Calculated properties

1. SiO2/Si(110), Si dangling bond (backed by three Si, a centre of the Pb family) (charge -1; 0.6 Å into the Si from the interface; nearest its centre are Si at 0.0 Å, Si at 2.3 Å and Si at 2.4 Å) in a stack: PBEsol on HSE06 geometries (remark: atoms' shifts narrowly missed their lab check; one small model of the interface) change in initial-state Si 2p binding energy caused by the defect at one atom 0.0 Å from its centre -1.07 eV, change in initial-state Si 2p binding energy caused by the defect at one atom 2.3 Å from its centre -0.55 eV, initial-state ΔBE(Si 2p) due to the defect (avg. of 2 atoms, 2.4 Å from defect center) -0.49 eV, change in initial-state O 1s binding energy caused by the defect at one atom 3.3 Å from its centre -0.47 eV, change in initial-state O 1s binding energy caused by the defect at one atom 3.4 Å from its centre -0.44 eV, change in initial-state Si 2p binding energy caused by the defect at one atom 3.7 Å from its centre -0.40 eV